Computed values

TASK run on intermetallic LiPtGa2 [Fm-3m] (remark: not checked against measurements) finished: product ρλ of resistivity and mean free path (constant mean free path) = 10.5 ×10⁻¹⁶ Ω m²
HSE run on CaCu5-type SrCu5 [P6/mmm] (remark: not checked against measurements) finished: product ρλ of resistivity and mean free path (constant mean free path, along a) = 14.6 ×10⁻¹⁶ Ω m², product ρλ of resistivity and mean free path (constant mean free path, along c) = 7.08 ×10⁻¹⁶ Ω m², product ρλ of resistivity and mean free path (constant mean free path, averaged over directions) = 10.8 ×10⁻¹⁶ Ω m²
GGA-PBEsol run on palladium silver phosphide (Pd5AgP) [P4/mmm] (remark: not checked against measurements) finished: product ρλ of resistivity and mean free path (constant mean free path, along a) = 11.5 ×10⁻¹⁶ Ω m², product ρλ of resistivity and mean free path (constant mean free path, along c) = 13.1 ×10⁻¹⁶ Ω m², product ρλ of resistivity and mean free path (constant mean free path, averaged over directions) = 12.0 ×10⁻¹⁶ Ω m²
GGA-PBEsol run on hafnium zinc antimonide (Hf5ZnSb3) [P63/mcm], r2SCAN structure finished: product ρλ of resistivity and mean free path (constant mean free path, along a) = 26.6 ×10⁻¹⁶ Ω m², product ρλ of resistivity and mean free path (constant mean free path, along c) = 21.3 ×10⁻¹⁶ Ω m², product ρλ of resistivity and mean free path (constant mean free path, from the conductivity's mean over directions) = 24.6 ×10⁻¹⁶ Ω m²
GGA-PBEsol run on skutterudite RhP3, r2SCAN structure (remark: its Fermi surface is small, so slight doping could change this greatly) finished: product ρλ of resistivity and mean free path (constant mean free path) = 173 ×10⁻¹⁶ Ω m²
r²SCAN + spin-orbit coupling run on YIr3 [R-3m], r2SCAN structure finished: product ρλ of resistivity and mean free path (constant mean free path, along a) = 20.3 ×10⁻¹⁶ Ω m², product ρλ of resistivity and mean free path (constant mean free path, along c) = 23.5 ×10⁻¹⁶ Ω m², product ρλ of resistivity and mean free path (constant mean free path, from the conductivity's mean over directions) = 21.2 ×10⁻¹⁶ Ω m²
LAK run on La3Ge3Cl2 [C2/m], r2SCAN structure, axes b < c < a (remark: without dispersion, so weakly bound layers or chains may lie too far apart) finished: product ρλ of resistivity and mean free path (constant mean free path, from the conductivity's mean over directions) = 51.9 ×10⁻¹⁶ Ω m²
r²SCAN + spin-orbit coupling run on niobium nickel boride (NbNiB) [Cmcm], r2SCAN structure, axes c < a < b finished: product ρλ of resistivity and mean free path (constant mean free path, along a) = 11.8 ×10⁻¹⁶ Ω m², product ρλ of resistivity and mean free path (constant mean free path, along b) = 31.0 ×10⁻¹⁶ Ω m², product ρλ of resistivity and mean free path (constant mean free path, along c) = 14.6 ×10⁻¹⁶ Ω m², product ρλ of resistivity and mean free path (constant mean free path, from the conductivity's mean over directions) = 16.2 ×10⁻¹⁶ Ω m²
HSE run on delafossite CoPdO2 [R-3m], r2SCAN structure finished: product ρλ of resistivity and mean free path (constant mean free path, along a) = 15.8 ×10⁻¹⁶ Ω m², product ρλ of resistivity and mean free path (constant mean free path, along c) = 2370 ×10⁻¹⁶ Ω m², product ρλ of resistivity and mean free path (constant mean free path, from the conductivity's mean over directions) = 23.7 ×10⁻¹⁶ Ω m²
HSE run on La2B3Br [P-6m2], r2SCAN structure finished: product ρλ of resistivity and mean free path (constant mean free path, along a) = 45.2 ×10⁻¹⁶ Ω m², product ρλ of resistivity and mean free path (constant mean free path, along c) = 48.8 ×10⁻¹⁶ Ω m², product ρλ of resistivity and mean free path (constant mean free path, from the conductivity's mean over directions) = 46.3 ×10⁻¹⁶ Ω m²
HSE run on calcium nickel germanide (Ca2Ni3Ge2) [Pmma], r2SCAN structure, axes b < c < a finished: product ρλ of resistivity and mean free path (constant mean free path, along a) = 18.0 ×10⁻¹⁶ Ω m², product ρλ of resistivity and mean free path (constant mean free path, along b) = 12.9 ×10⁻¹⁶ Ω m², product ρλ of resistivity and mean free path (constant mean free path, along c) = 86.2 ×10⁻¹⁶ Ω m², product ρλ of resistivity and mean free path (constant mean free path, from the conductivity's mean over directions) = 20.7 ×10⁻¹⁶ Ω m²
GGA-PBEsol run on hafnium ruthenium antimonide (HfRuSb) [F-43m], r2SCAN structure finished: product ρλ of resistivity and mean free path (constant mean free path) = 10.4 ×10⁻¹⁶ Ω m²